| crystal | space group | theory | remark | enthalpy of formation [eV atom⁻¹] |
|---|---|---|---|---|
| CaPd₂In₇ | I4/mmm | PET-OMat-S (machine-learned potential) | - | -0.39 |
| YTiCu₃Pd₃ | Pm | WC | doubtful: it includes the strain energy of another functional's geometry | -0.42 |
| Ag₈Cu | P1̄ | r2SCAN+SOC | doubtful: it includes the strain energy of another functional's geometry | 0.04 |
| CsTlTcFCl₅ | Imm2 | PET-MAD-S 1.6 (machine-learned potential) | - | -1.46 |